Calculated properties

When orthorhombic HfZr$_{2}$AlC (No. 36) is calculated with HSE12s (remark: doubtful: it includes the strain energy of another functional's geometry), the energy of mixing from Zr3AlC and Hf3AlC in the Cmcm structure is -0.691 meV/atom.

When orthorhombic Hf$_{5}$ZrAl$_{2}$C$_{2}$ (No. 38) is calculated with HSE12s (remark: doubtful: it includes the strain energy of another functional's geometry), the energy of mixing from Zr3AlC and Hf3AlC in the Cmcm structure is -0.214 meV/atom.